Computed values

At the Stillinger-Weber (force field) level, Hg₃Zn₃Te₅Se [P31m] shows a polycrystalline shear modulus in the Voigt-Reuss-Hill approximation of 17.35 GPa, a VRH Young's modulus of 46.68 GPa, a frequency of the highest optical mode at Γ in the computed cell of 291.5 cm-1 and an alloy formation enthalpy from the P3m1 parent compounds HgZnSe₂ and HgZnTe₂ of 8.272 meV atom⁻¹.

At the DFT (r2SCAN) level, the (110) surface of TiCoNiAl [P4mm] (6.2 Å film) shows an average DOS within approximately ±0.2 eV of the Fermi level of 0.654 states/eV per atom.